Q: What does DFT (r2SCAN) give for Ba4P2IBr (P2/m, No. 10) (remark: without LO-TO splitting)?
A: The top zone-centre optical mode is 230 cm⁻¹.

Q: What does SevenNet-0 (machine-learned potential) give for PdNiAgSn (I-4m2, No. 119) (remark: doubtful: it relaxed to a cell whose proportions differ from the given one's by over 8%; without LO-TO splitting)?
A: The top zone-centre optical mode is 166 cm⁻¹.

Task: estimate the DFT (PBEsol) result for LaAlSe2 (Pmn21) (remark: without LO-TO splitting).
Answer: top zone-centre optical mode 328 cm⁻¹

Q: What does DFT (r2SCAN) give for Ni2Al (I4/mcm, No. 140) (at 8 gigapascals) (remark: without LO-TO splitting)?
A: The top zone-centre optical mode is 585 cm⁻¹.

Q: What does DFT (PBEsol) give for B7NSb6 (R3, No. 146) (remark: without LO-TO splitting)?
A: The top zone-centre optical mode is 773 cm⁻¹.

Q: What does DFT (PBEsol) give for BAl6Sb6As (R3m, No. 160) (remark: without LO-TO splitting)?
A: The top zone-centre optical mode is 536 cm⁻¹.

Q: What does MACE-MPA-0+D3(BJ) (machine-learned potential) give for AsF4 (P1, No. 1) (at 3 gigapascals) (remark: without LO-TO splitting)?
A: The top zone-centre optical mode is 720 cm⁻¹.

Task: estimate the DFT (r2SCAN) result for Ga2Al2N3As (P3m1, No. 156) (under biaxial strain of +3% in the (0001) plane) (remark: without LO-TO splitting).
Answer: top zone-centre optical mode 714 cm⁻¹